DFT results

* initially bare Si(100), with buckled dimers (p(2×2)), after adsorbing 6.8 I per nm², removal of one surface atom as SiI(g), 1.18 nm² cell: RPBE//r²SCAN+rVV10 (remark: not checked against measurements; an upper bound) energy cost of removal at the easiest site found, with any ligands abstracted from the surface 3.94 eV
* tetragonal SrTiO3(001) with TiO2 termination, initially bare, after exchange of 9.9 O/nm², each for 2 F, removal of one surface atom as TiF4(g), in-plane supercell area: 1.21 nm2: rev-vdW-DF2//r²SCAN+rVV10 (remark: not checked against measurements; a rebuilt layer, which a real surface needn't reach; an upper bound; the slab may be too thin) energy cost of removal at the easiest site found, with any ligands abstracted from the surface 3.11 eV
* germanium (100)-(2×1) with a single hydrogen on each dimer atom, after adsorbing 0.8 HCl per square nanometre, removal of one surface atom as GeH2(g), in-plane supercell area: 1.28 nm2: RPBE//r²SCAN+rVV10 (remark: not checked against measurements; a rebuilt layer, which a real surface needn't reach; an upper bound) energy cost of removal at the easiest site found, with any ligands abstracted from the surface 2.63 eV
* initially bare Ta(110), after adsorbing 4.3 Cl per nm², removal of one surface atom as Ta(g), 0.92 nm² cell: rev-vdW-DF2//r²SCAN+rVV10 (remark: not checked against measurements; an upper bound) energy cost of removal at the easiest site found, with any ligands abstracted from the surface 9.35 eV
* initially bare 4H-SiC(11-20), after adsorbing 1.9 F per nm², removal of one surface atom as SiF(g), 1.07 nm² cell: HSE06//r²SCAN+rVV10 (remark: not checked against measurements; an upper bound) energy cost of removal at the easiest site found, with any ligands abstracted from the surface 5.81 eV
* amorphous Si2N2O with NH2 (1.7 nm⁻²), OH (3.4 nm⁻²) and NH (3.4 nm⁻²), after adsorption of HCl at 5.1 nm⁻², removal of one surface atom as SiCl4(g), in-plane supercell area: 1.18 nm2: r²SCAN+rVV10 (remark: not checked against measurements; a rebuilt layer, which a real surface needn't reach; an upper bound; one patch of a glass that a learned potential made; the starting surface has a lower form) energy cost of removal at the easiest site found, with any ligands abstracted from the surface 8.19 eV
* F-substituted (1.1 N per nm², 3 F per N removed) AlN(10-10) with one F atop each top Al and one H atop each top N, removal of one surface atom as AlF3(g), in-plane supercell area: 0.93 nm2: RPBE//r²SCAN+rVV10 (remark: not checked against measurements; a rebuilt layer, which a real surface needn't reach; an upper bound) energy cost of removal at the easiest site found, with any ligands abstracted from the surface 0.83 eV
* OH-terminated MgO(111) (initial bridging hydroxyl density 13.1 nm⁻²) with 6.6 OH/nm² exchanged for F, removal of one surface atom as MgF2(g), in-plane supercell area: 0.92 nm2: r²SCAN+rVV10 (remark: not checked against measurements; an upper bound) energy cost of removal at the easiest site found, with any ligands abstracted from the surface 7.28 eV
* m-WO3(001), initially bare, θ(HCl) = 3.7 nm⁻², removal of one surface atom as WO2Cl2(g), in-plane supercell area: 1.08 nm2: rev-vdW-DF2//r²SCAN+rVV10 (remark: not checked against measurements; an upper bound) energy cost of removal at the easiest site found, with any ligands abstracted from the surface 3.47 eV
* initially bare GaN(10-10), after replacing 6.1 N per nm² by 3 F each, removal of one surface atom as GaF3(g), 0.99 nm² cell: HSE06//r²SCAN+rVV10 (remark: not checked against measurements; a rebuilt layer, which a real surface needn't reach; an upper bound) energy cost of removal at the easiest site found, with any ligands abstracted from the surface 1.34 eV
* initially unpassivated rhodium (111) surface with fluorine adsorbed to an areal density of 4.0 atoms/nm², removal of one surface atom as Rh(g), in-plane supercell area: 0.75 nm2: RPBE//r²SCAN+rVV10 (remark: not checked against measurements; an upper bound; r2SCAN+rVV10's magnetism here may be an artefact) energy cost of removal at the easiest site found, with any ligands abstracted from the surface 5.57 eV
* hexagonal La2O3(0001) dosed from the pristine state to 7.5 adsorbed HBr per nm², removal of one surface atom as H2O(g), in-plane supercell area: 1.20 nm2: HSE06//r²SCAN+rVV10 (remark: not checked against measurements; a rebuilt layer, which a real surface needn't reach; an upper bound) energy cost of removal at the easiest site found, with any ligands abstracted from the surface 1.69 eV